According to HSE06 hybrid DFT, single Cl adatom on a freestanding 1T-HfSe2 monolayer (remark: a carrier spreads over the cell; such sites, shapes and spins missed their lab check) has a net magnetic moment from spin at q = 0 of 1 μ_B, a d_NN(Cl–Hf), q = 0 of 2.42 Å, a Cl atom height h relative to the outer atomic plane of the sheet at charge 0 of 1.72 Å and a Bader charge on Cl (q = 0) of -0.62 e.
At the r2SCAN+rVV10 level, HfCp(NMe2)3 adsorbed on hydroxylated wurtzite ZnO(10-10), with 3.0 terminal OH, 3.0 bridging OH and 3.0 H2O per nm² (coverage 0.75 per nm², intact) (remark: not checked against measurements; at best metastable, as a reacted form is lower in r2SCAN+rVV10) shows an E_slab+ads − E_slab − E_ads,free of -1.01 eV.
According to HSE06 on r2SCAN geometries, an O atom (bonded to 4 Ga at 1.93 to 2.16 Å) in amorphous In-Ga-Zn oxide (In:Ga:Zn = 1:4:1) (defect-free, quenched sample 2) (remark: such values missed their lab check; a learned potential made the glass) has a ¹⁷O quadrupolar coupling constant C_Q of -2.96 MHz.
According to detailed balance with unit sticking on RPBE//rev-vdW-DF2, HfCl3 bound to the Si-terminated (210) face of HfSi (unit cell with b < c < a) (remark: the same calculation in rev-vdW-DF2 missed its lab check on binding energies) has a log10 of the thermal desorption rate constant k_des in s⁻¹ at 200 °C of -9.4, a log10 of the thermal desorption rate constant k_des in s⁻¹ at 300 °C of -4.7 and a log10 of the thermal desorption rate constant k_des in s⁻¹ at 400 °C of -1.5.
According to HSE06 hybrid DFT, O vacancy in the vicinity of the a-InGaZnO4/a-HfO2 interface (2.4 Å into the amorphous InGaZnO4 from interface 1) (remark: one site in one model; one charge is only metastable; the glass itself may hold the carrier; includes a wider rearrangement of the stack; a lower structure may be missing; this method missed its lab check) has a defect level (+2/+1) above E_V of a-InGaZnO4 of 3.58 eV and a defect level (+2/0) above E_V of a-InGaZnO4 of 2.98 eV.
According to r2SCAN with a full core hole, an O atom (neighbours Ga at 1.82 Å (which has 4 O), Zn at 1.95 Å (4 O), In at 2.08 Å (5 O)) in amorphous InGaZnO4 of low density (4.75 g/cm³) (defect-free, quenched sample 4, 1 eV broadening, energy scale calibrated to ZnO's measured peak) (remark: such values missed their lab check; a learned potential made the glass) has an oxygen K-edge XAS onset (0.25 Mb cross-section threshold) of 531.89 eV, a centre of gravity of the oxygen K-edge X-ray absorption spectrum over 528–548 eV of 538.71 eV, an O K-edge NEXAFS peak position (1st of 3) of 533.9 eV, an O K-edge absorption peak energy (2nd of 3 peaks) of 539.5 eV and a hν at O K-edge XAS peak 3 of 3 of 541.5 eV.
At the transition-state theory on PBE0-D3(BJ) level, the gas-phase reaction Rh(iPr-amd)(C2H4)2 + NH3 → Rh(NH2)(C2H4)2 + HiPr-amd (iPr-amd: N,N'-diisopropylacetamidinato) (remark: not checked against measurements; the saddle lies below the separated products; the barrier from the reactants' complex may be much higher) shows a decadic logarithm of the rate per molecule (s⁻¹) at T = 200 °C with 100 Pa of the co-reactant of -2.8, a decadic logarithm of the rate per molecule (s⁻¹) at T = 300 °C with 100 Pa of the co-reactant of -0.6 and a decadic logarithm of the rate per molecule (s⁻¹) at T = 400 °C with 100 Pa of the co-reactant of 1.0.
According to ωB97M-V without VV10//ωB97X-D3(BJ), gaseous Ni(OH)(acac) (name: (acetylacetonato)(hydroxo)nickel) (remark: not checked against measurements) has an orientationally averaged static electronic polarizability of 15.1 Å^3.